DFT results

[HSE06] cubic Sc2O3 (Ia-3), interstitial In, in the lowest form on its migration path (remark: a rival form or path lies close; not checked against measurements): lowest principal value of the elastic dipole tensor for q = +3, EF = E_VBM (positive = expansive) = 16.1 eV, intermediate principal value of the elastic dipole tensor (positive = expansive) for charge state +3, Fermi level at the VBM = 16.1 eV, P_max(q = +3, EF = E_VBM), largest eigenvalue of the elastic dipole tensor (positive = expansion) = 19.4 eV
[PBEsol] (110) superlattice composed of the perovskites SrTiO3 and CaTiO3, 3 and 1 cation planes in turn, stress-free, space group Pnc2, pseudocubic axes a ≤ b, single domain at 0 K and fixed strain (remark: the same calculation in r2SCAN+rVV10 missed its lab check; a very soft mode makes the permittivity uncertain normal to the layers; the cell is polar, so this may be a frozen ferroelectric's response; omits the quantum motion that keeps real SrTiO3 non-polar): smallest eigenvalue of the static dielectric tensor = 74.9, intermediate principal static dielectric constant = 426, static dielectric constant κ along the highest-permittivity principal axis = 580